{"compound": "wurtzite InN", "system": "interstitial Si atom", "method": "DD-RSH-CAM + a hydrogenic model with r2SCAN's band mass", "remark": "an unsure finite-size correction; a lower state may be missing; this method missed its lab check", "transition level above valence band (+1/0) [eV]": 0.68, "transition level below conduction band (+1/0) [eV]": 0.00}
{"compound": "monoclinic HfO2", "system": "Pd substitutional on Hf", "method": "G0W0 from r2SCAN + r2SCAN relaxation energies", "remark": "less sure for a partly filled d or f shell; an unsure finite-size correction; the host's gap may be too narrow; not converged with the cell's size; not checked against measurements", "transition level above valence band (-3/-4) [eV]": 5.14}
{"compound": "C on Se's site beside a vacancy of Se in the same plane in free-standing monolayer 2H-WSe2", "method": "HSE06", "remark": "such values missed their lab check", "transition level above valence band (+1/0) [eV]": -0.21, "transition level below conduction band (+1/0) [eV]": 2.28, "transition level relative to the vacuum level (+1/0) [eV]": -5.68, "transition level above valence band (0/-1) [eV]": 1.14, "transition level below conduction band (0/-1) [eV]": 0.93, "transition level relative to the vacuum level (0/-1) [eV]": -4.33}
{"compound": "interstitial Ti inside the layer in free-standing monolayer 2H-WS2", "method": "r2SCAN+rVV10", "remark": "the same atoms are lower as another defect; such values missed their lab check", "transition level above valence band (-1/-2) [eV]": 2.52, "transition level below conduction band (-1/-2) [eV]": -0.55, "transition level relative to the vacuum level (-1/-2) [eV]": -3.43}
{"compound": "B-Ta2O5", "system": "As substitutional on O, on the 8f site with 2 Ta neighbours at a mean 1.92 Å", "method": "DD-RSH-CAM", "remark": "an unsure finite-size correction; this method missed its lab check", "transition level above valence band (+5/+3) [eV]": 3.66, "transition level below conduction band (+5/+3) [eV]": 1.99}
{"compound": "wurtzite AlN", "space_group": "P63mc", "system": "Hf on Al's site", "method": "HSE06", "remark": "spin-orbit coupling matters here, and is left out; less sure for a partly filled d or f shell; a lower state may be missing; a charge may not be stable; the host's gap may be too narrow; this method missed its lab check", "transition level above valence band (0/-1) [eV]": 5.56, "transition level below conduction band (0/-1) [eV]": 0.04}
{"compound": "monoclinic ZrO2", "space_group": "P21/c", "system": "vacancy of Zr, net spin 0 μB at charge -2 and 1 μB at charge -3, in a metastable form at charge -3", "method": "HISS", "remark": "one charge is never the lowest (negative U); this method missed its lab check", "transition level above valence band (-2/-3) [eV]": 2.90, "transition level below conduction band (-2/-3) [eV]": 3.24}
{"compound": "hexagonal La2O3", "system": "H-vacancy pair (H_i–Va_La), in its lowest form at each charge", "method": "HSE06", "remark": "the pair may not be bound; not checked against measurements", "transition level above valence band (-2/-4) [eV]": 4.14}
{"compound": "monoclinic InGaZnO4", "space_group": "P2/m", "system": "interstitial F atom, with its cations ordered, net spin 1 μB at charge 0 and 0 μB at charge -1", "method": "HSE06", "transition level above valence band (0/-1) [eV]": 0.93, "transition level below conduction band (0/-1) [eV]": 2.09}
{"compound": "alpha-Al2O3", "system": "Cd substitutional on Al, net spin 1 μB at charge 0 and 0 μB at charge -1", "method": "r²SCAN", "remark": "this method missed its lab check", "transition level above valence band (0/-1) [eV]": 0.94, "transition level below conduction band (0/-1) [eV]": 6.21}
{"compound": "NH3 substituting for S in freestanding monolayer 2H-MoS2", "method": "dielectric-dependent range-separated hybrid r2SCAN", "remark": "such values missed their lab check", "transition level above valence band (+2/+1) [eV]": -0.14, "transition level below conduction band (+2/+1) [eV]": 2.89, "transition level relative to the vacuum level (+2/+1) [eV]": -6.80}
{"compound": "beta-Si3N4", "space_group": "P6_3/m", "system": "H-P pair (H_i–P_Si), net spin 0 μB at charge 0 and 1 μB at charge -1", "method": "DD-r2SCAN", "remark": "it has rearranged away from the named sites; one charge is never the lowest (negative U)", "transition level above valence band (0/-1) [eV]": 4.99, "transition level below conduction band (0/-1) [eV]": 1.96}
{"compound": "Zr-site Mo in free-standing 1T-ZrSe2 single layer", "method": "r2SCAN+rVV10", "remark": "depends on the cell's size; such values missed their lab check", "transition level above valence band (+1/0) [eV]": -0.09, "transition level below conduction band (+1/0) [eV]": 0.94, "transition level relative to the vacuum level (+1/0) [eV]": -6.08}
{"compound": "interstitial O in amorphous Ga-Zn oxide (Ga:Zn = 1:5)", "system": "at a site where it rests at charge 0 as a peroxide ion, with O bonded to Ga at 1.93 Å, Zn at 2.03 Å, Zn at 2.18 Å, and O bonded to Zn at 2.07 Å, Ga at 2.25 Å", "method": "HSE06", "remark": "a learned potential made the glass; not checked against measurements, and a related check on crystals missed; one site in one model", "transition level above valence band (0/-2) [eV]": 1.29}
{"compound": "a-InGaZnO (In:Ga:Zn = 2:2:1) with one O atom replaced by N", "system": "at an O site originally bonded to In at 2.12 Å, Zn at 2.13 Å, In at 2.19 Å, In at 2.25 Å", "method": "r²SCAN", "remark": "a learned potential made the glass; not checked against measurements, and a related check on crystals missed; one site in one model", "transition level above valence band (+1/-1) [eV]": 0.61}
{"compound": "selenium adatom on free-standing single-layer 1T-HfSe2", "method": "r2SCAN+rVV10 + spin-orbit coupling", "remark": "one charge is never the lowest in HSE06 (negative U); such values missed their lab check", "transition level above valence band (0/-1) [eV]": 1.27, "transition level below conduction band (0/-1) [eV]": -0.49, "transition level relative to the vacuum level (0/-1) [eV]": -4.44, "transition level above valence band (-1/-2) [eV]": 0.75, "transition level below conduction band (-1/-2) [eV]": 0.03, "transition level relative to the vacuum level (-1/-2) [eV]": -4.97}
{"compound": "zinc blende GeSi", "system": "Cu substitutional on Si", "method": "r2SCAN with HSE06 band edges", "remark": "may be too deep; less sure for a partly filled d or f shell; a charge may not be stable; this method missed its lab check", "transition level above valence band (-1/-2) [eV]": 1.02, "transition level below conduction band (-1/-2) [eV]": 0.07}
{"compound": "cubic GaSb", "system": "Co substitutional on Ga", "method": "r2SCAN+rVV10 with HSE06 band edges", "remark": "an unsure finite-size correction; spin-orbit coupling matters here, and is left out; less sure for a partly filled d or f shell; this method missed its lab check", "transition level above valence band (0/-1) [eV]": 0.10, "transition level below conduction band (0/-1) [eV]": 0.78}
{"compound": "monoclinic Al7BN8", "space_group": "Cm", "system": "Sb substitutional on Al, an ordered alloy, on the 4b site with 4 N neighbours at a mean 1.90 Å", "method": "G0W0 from r2SCAN + r2SCAN relaxation energies", "remark": "a charge may not be stable; the host's gap may be too narrow; not converged with the cell's size; not checked against measurements", "transition level above valence band (+2/+1) [eV]": 3.08, "transition level above valence band (+1/0) [eV]": 3.11}
{"compound": "B-Nb2O5", "space_group": "C2/c", "system": "P substitutional on O, on the 4e site with 2 Nb neighbours at a mean 1.93 Å", "method": "r2SCAN with HSE06 band edges + a polaron self-interaction correction", "remark": "the host's gap is unsure; this method missed its lab check", "transition level above valence band (+4/-1) [eV]": 3.34, "transition level below conduction band (+4/-1) [eV]": 0.72}
{"compound": "cubic SrTiO3", "space_group": "Pm-3m", "system": "Hf substitutional on Sr", "method": "r2SCAN with HSE06 band edges + a hydrogenic model with r2SCAN's band mass", "remark": "spin-orbit coupling matters here, and is left out; less sure for a partly filled d or f shell; the host's gap is unsure", "transition level above valence band (+2/+1) [eV]": 3.33, "transition level below conduction band (+2/+1) [eV]": 0.00, "transition level above valence band (+1/0) [eV]": 3.33, "transition level below conduction band (+1/0) [eV]": 0.00}
{"compound": "single Y atom inserted into an organosilicate glass network (SiCOH) with a 2:3 ratio of methyl groups to Si atoms", "system": "mean over cells' lowest sites", "method": "r²SCAN", "remark": "not checked against measurements; the glass is a bond-switching model", "transition level above valence band (+2/+1) [eV]": 1.61, "transition level above valence band (+1/0) [eV]": 4.82}
{"compound": "alpha-CaF2", "system": "H-O pair (H_i–O_F), in its lowest form at each charge", "method": "DD-r2SCAN", "remark": "not checked against measurements", "transition level above valence band (+1/0) [eV]": 4.26, "pressure coefficient of the transition level's height above the valence band (+1/0) [meV/GPa]": -21, "pressure coefficient of the transition level's depth below the conduction band (+1/0) [meV/GPa]": 92}
{"compound": "single Ru interstitial in amorphous sp² BN", "system": "mean over cells' lowest sites", "method": "r²SCAN", "remark": "not checked against measurements; the glass is a bond-switching model; inside a band", "transition level above valence band (+2/+1) [eV]": -0.04}
{"compound": "bromellite (BeO)", "system": "interstitial Ni atom", "method": "r2SCAN with HSE06 band edges", "remark": "a lower state may be missing; less sure for a partly filled d or f shell; an unsure finite-size correction; the host's gap may be too narrow", "transition level above valence band (+2/+1) [eV]": 3.98, "transition level below conduction band (+2/+1) [eV]": 5.59}
{"compound": "diamond cubic Si", "system": "interstitial Ca atom, net spin 1 μB at charge +1 and 2 μB at charge 0", "method": "DD-r2SCAN", "remark": "the spin is unsure; depends on the cell's size", "transition level above valence band (+1/0) [eV]": 1.06, "transition level below conduction band (+1/0) [eV]": 0.09}
{"compound": "single Au atom adsorbed on free-standing puckered GeS monolayer", "method": "r2SCAN+rVV10", "remark": "such values missed their lab check", "transition level above valence band (+1/0) [eV]": 0.76, "transition level below conduction band (+1/0) [eV]": 1.22, "transition level relative to the vacuum level (+1/0) [eV]": -4.58, "transition level above valence band (0/-1) [eV]": 1.32, "transition level below conduction band (0/-1) [eV]": 0.66, "transition level relative to the vacuum level (0/-1) [eV]": -4.01}
{"compound": "zinc-blende ZnSe", "space_group": "F-43m", "system": "interstitial Cl", "method": "r2SCAN with HSE06 band edges", "remark": "a lower state may be missing; the host's gap may be too narrow", "transition level above valence band (+1/-1) [eV]": 1.31, "transition level below conduction band (+1/-1) [eV]": 1.11}
{"compound": "4H-SiC", "space_group": "P6_3mc", "system": "Hg substitutional on Si, on the hexagonal site of Si, net spin 2 μB at charge 0 and 1 μB at charge -1", "method": "HSE06", "transition level above valence band (0/-1) [eV]": 1.05, "transition level below conduction band (0/-1) [eV]": 2.09}
{"compound": "wurtzite GaN", "space_group": "P6_3mc", "system": "C substitutional on N", "method": "r2SCAN with HSE06 band edges", "remark": "the host's gap may be too narrow; this method missed its lab check", "transition level above valence band (0/-1) [eV]": 0.98, "transition level below conduction band (0/-1) [eV]": 2.23, "measured": "GaN (P63mc): defect level above the valence band = 0.916 eV (for C, acceptor, -/0 transition, C on N site), defect level below the conduction band = 3.28 eV (for C, acceptor, C on N site related, n-type GaN, DLOS)"}
{"compound": "InAl7N8", "space_group": "Cm", "system": "Ir on Al's site, an ordered alloy, on the 4b site with 4 N neighbours at a mean 1.90 Å", "method": "DD-RSH-CAM", "remark": "spin-orbit coupling matters here, and is left out; less sure for a partly filled d or f shell", "transition level above valence band (+2/+1) [eV]": 1.70, "transition level below conduction band (+2/+1) [eV]": 3.52, "transition level above valence band (+1/0) [eV]": 2.45, "transition level below conduction band (+1/0) [eV]": 2.78, "transition level above valence band (0/-1) [eV]": 3.42, "transition level below conduction band (0/-1) [eV]": 1.81}
{"compound": "C_Se in free-standing monolayer Janus 2H-WSSe", "method": "r2SCAN+rVV10 + spin-orbit coupling", "remark": "such values missed their lab check", "transition level above valence band (0/-1) [eV]": 0.94, "transition level below conduction band (0/-1) [eV]": 0.64, "transition level relative to the vacuum level (0/-1) [eV]": -4.48, "transition level above valence band (-1/-2) [eV]": 2.20, "transition level below conduction band (-1/-2) [eV]": -0.62, "transition level relative to the vacuum level (-1/-2) [eV]": -3.23}